Computed values

CaGa2Se2S2 (Cccm)
functional: r2SCAN meta-GGA
G: 16.6 GPa
tensile modulus: 43.7 GPa
negative ratio of transverse to axial strain: 0.31
D_calc: 3.98 g/cc
bulk modulus B: 37.5 GPa
universal elastic anisotropy index: 6.2

cubic Pd2CuGa (Fm-3m, no. 225)
functional: r2SCAN meta-GGA
average QTAIM charge of Pd: -0.43 e
average QTAIM charge of Cu: 0.23 e
average QTAIM charge of Ga: 0.63 e

orthorhombic Zr2Cu2Ga (Immm, no. 71)
functional: r2SCAN meta-GGA
zirconium site moment: 0.29 μ_B
copper site moment: 0.05 μ_B

tetragonal InGa5 (P4/mmm, no. 123)
functional: r2SCAN meta-GGA
D(E_F): 0.38 per eV per atom

cubic YCuAuIn (F-43m, no. 216)
functional: r2SCAN meta-GGA
stiffness matrix element C11: 125 GPa
stiffness matrix element C12: 86.2 GPa
stiffness matrix element C44: 36.2 GPa

ZrZnSb2 (P4/mmm)
functional: r2SCAN meta-GGA
Re(ε) at 633 nm: -4.7
imaginary part of the relative permittivity at 633 nm: 29

monoclinic Ca2YAgTe4 (P2/m, no. 10)
functional: r2SCAN+rVV10
average QTAIM charge of Ag: 0.31 e
average QTAIM charge of Ca: 1.46 e
average QTAIM charge of Y: 1.88 e
average QTAIM charge of Te: -1.28 e

orthorhombic Cs2ZnTiS4 (Fddd, no. 70)
functional: r2SCAN+rVV10
n(Cs 5p) per atom summed over filled states: 6.0
occupied Cs 5p band centre relative to the VBM: -7.35 eV
n(Zn 3d) per atom summed over filled states: 10
occupied Zn 3d band centre relative to the VBM: -5.88 eV
n(Ti 3d) per atom summed over filled states: 2.7
n(S 3p) per atom summed over filled states: 4.9